First-principles data

| formula | symmetry | system | method | remark | formation energy E_f [eV] |
|---|---|---|---|---|---|
| La2 O1 Sn2 Y2 | I4/mmm, tetragonal | V_{Y}^0 defect, 35-atom cell, μ_i = μ_i(pure element) | r2SCAN | - | 0.82 |
| Co8 Ti1 | I4/mmm, tetragonal | V_{Co}^0 defect (next to 11 Co and 1 Ti), in the titanium-rich limit, using a cell of 27 atoms | WC | doubtful: it includes the strain energy of another functional's geometry | 2.23 |
| As5 In6 P1 | R3, rhombohedral | As_{In}^0 defect (site 4 of 4), 48-atom cell, μ_i = μ_i(pure element) | PET-OMat-S (machine-learned potential) | - | 1.38 |
| Co2 Ge1 La5 | Fmmm, orthorhombic | Ge_{Co}^0 defect, 32-atom cell, μ_i = μ_i(pure element) | LDA | doubtful: it includes the strain energy of another functional's geometry | -2.00 |
| Ag2 Co1 Se8 Sn3 | R-3m, rhombohedral | V_{Se}^0 defect (next to 1 Ag and 3 Sn), 28-atom cell, μ_i = μ_i(pure element) | r2SCAN | doubtful: it includes the strain energy of another functional's geometry | 1.52 |
| Zr2Sn3Se10 | C2/m | neutral Zr interstitial, 30-atom cell, from the pure elements | SG4 | doubtful: it includes the strain energy of another functional's geometry | -2.81 |
| TiNb3C3 | R3m | neutral C vacancy (site 2 of 3), 28-atom cell, from the pure elements | PBEsol | - | 1.70 |
| ordered In0.25Ga0.75As0.25Sb0.75 | Pmm2, orthorhombic | V_{In}^0 defect, 32-atom cell, μ_i = μ_i(pure element) | r2SCAN | - | 2.40 |
| Ga1 Ni2 Pt1 | I-4m2, tetragonal | Pt_{Ni}^0 defect (site 2 of 2), 32-atom cell, μ_i = μ_i(pure element) | r2SCAN+rVV10 | - | 0.26 |
| Ag3 Ti1 Zn12 | P4/mmm, tetragonal | Ti_{Zn}^0 defect (site 5 of 5), 32-atom cell, μ_i = μ_i(pure element) | PBEsol | - | 0.23 |
| CaH2O2-II | - | V_{H}^0 defect (site 2 of 2), 40-atom cell, μ_i = μ_i(pure element) | HSE06 | - | 2.77 |
| Mo4 Ta1 W2 | I4mm, tetragonal | W_{Ta}^0 defect, 35-atom cell, μ_i = μ_i(pure element) | PBEsol | - | 0.42 |
| RuRh5Pd2 | I4/mmm | neutral Ru vacancy, 32-atom cell, from the pure elements | PBEsol | - | 2.00 |
| Ce1 Ni1 Zn1 | P-62m, hexagonal | V_{Ni}^0 defect (6-fold site), 27-atom cell, μ_i = μ_i(pure element) | PET-OMat-S (machine-learned potential) | - | 1.11 |
| ordered Hf0.25Zr0.75Se0.25Te1.75 | Pm, monoclinic | V_{Te}^0 defect (site 2 of 7), 24-atom cell, μ_i = μ_i(pure element) | LDA | doubtful: it includes the strain energy of another functional's geometry | 3.14 |
| Ge4 Ni4 Sr3 | I-43m, cubic | Ge_{Ni}^0 defect, 33-atom cell, μ_i = μ_i(pure element) | r2SCAN+rVV10 | - | 0.84 |
| Hg7 Se2 Te5 | Cm, monoclinic | Hg_{Te}^0 defect (site 4 of 5), 42-atom cell, μ_i = μ_i(pure element) | PBEsol | doubtful | 1.51 |
| B2 Mn1 O6 Sr1 | R-3, rhombohedral | B_{Mn}^0 defect, 40-atom cell, μ_i = μ_i(pure element) | PBEsol | - | 2.11 |
| Ba1 Cu1 Sr2 | R3m, rhombohedral | Sr_{Ba}^0 defect, 28-atom cell, μ_i = μ_i(pure element) | HSE06 | doubtful: it includes the strain energy of another functional's geometry | 0.00 |
| Hf2 Pt1 V3 | R-3m, rhombohedral | Vac_{Pt}^0 defect, 24-atom cell, μ_i = μ_i(pure element) | HSE06 | doubtful: it includes the strain energy of another functional's geometry | 6.11 |
| Cu4 Nb1 Pd1 | F-43m, cubic | V_{Nb}^0 defect, 24-atom cell, μ_i = μ_i(pure element) | r2SCAN+SOC | doubtful: it includes the strain energy of another functional's geometry | 1.85 |
| Ca1 La3 Se4 | Cmmm, orthorhombic | V_{La}^0 defect (site 2 of 2), 32-atom cell, μ_i = μ_i(pure element) | PET-OMat-S (machine-learned potential) | - | 1.83 |
| ordered Mg0.5Cd0.5Se0.75Te0.25 | Cm, monoclinic | Cd_{i}^0 defect, 32-atom cell, μ_i = μ_i(pure element) | GAM | doubtful: it includes the strain energy of another functional's geometry | 2.95 |
| Sn3P4 | R-3m | neutral P vacancy (site 2 of 2), 28-atom cell, Sn-rich | PET-OMAD-S (machine-learned potential) | - | 0.43 |
| ScBi3Sb2Te9 | P3m1 | neutral Cu interstitial, 45-atom cell, from the pure elements | LDA | doubtful: it includes the strain energy of another functional's geometry | 0.44 |
| Ga8 N1 P7 | R3, rhombohedral | Ga_{P}^0 defect (site 3 of 3), 32-atom cell, μ_i = μ_i(pure element) | HSE06 | - | 1.42 |
| Ca1 In9 La2 | P4/mmm, tetragonal | V_{In}^0 defect (site 3 of 4), 24-atom cell, μ_i = μ_i(pure element) | PBEsol | - | 1.31 |
| Hf3 S4 Te2 | P3m1, trigonal | V_{Hf}^0 defect (site 3 of 3), 36-atom cell, μ_i = μ_i(pure element) | HSE06+D3(BJ) | doubtful: it includes the strain energy of another functional's geometry | 5.27 |
| Al2 Ta1 Zn1 | P4/mmm, tetragonal | Ta_{Zn}^0 defect, 32-atom cell, μ_i = μ_i(pure element) | PBEsol | - | 0.15 |
| C2 Sc3 | P-3m1, trigonal | V_{Sc}^0 defect (3-fold site), in the carbon-rich limit, using a cell of 35 atoms | PET-OMat-S (machine-learned potential) | - | 3.79 |
| BaGeP2 | I-42d | neutral Ge vacancy, 32-atom cell, from the pure elements | PBEsol | - | 2.40 |
| Nb6CP2 | C2/m | neutral Nb vacancy (15-fold site), 27-atom cell, from the pure elements | PET-OMAD-S (machine-learned potential) | - | 3.08 |